Simulation summary

We ran DFT (PBEsol) on a random distribution of Mo on the Cu sublattice of Cu (copper) [Fm-3m, #225] (c = 12.0/100 per lattice site, FM starting guess) (remark: relaxed without spin) and found that its approximate relative contribution of copper to the PDOS at EF is 58 % and its approximate relative contribution of molybdenum to the PDOS at EF is 42 %.
When amorphous-phase Co50Mo50 (rapid quench from the liquid, moments initialised ferromagnetically) is calculated with DFT (PBEsol) (remark: a learned potential made the glass), the approximate fraction of the projected DOS at the Fermi energy on Co atoms is 63 % and the approximate fraction of the projected DOS at the Fermi energy on Mo atoms is 37 %.
When a random distribution of Zn on the Mo sublattice of Mo (molybdenum) [Im-3m, #229] (3.0 for every 100 atomic sites of the perfect crystal) is calculated with r2SCAN on PBEsol geometries, the approximate relative contribution of molybdenum to the PDOS at EF is 99 % and the approximate relative contribution of zinc to the PDOS at EF is 1 %.
We ran r2SCAN on PBEsol geometries on antisite disorder in PtAl [P213] (long-range order parameter 0.00, where 1 is ordered and 0 random) (remark: the lattice partly rebuilt itself on relaxing; a cell changed shape, which a film might not allow; not fully relaxed) and found that its approximate relative contribution of aluminum to the PDOS at EF is 14 % and its approximate relative contribution of platinum to the PDOS at EF is 87 %.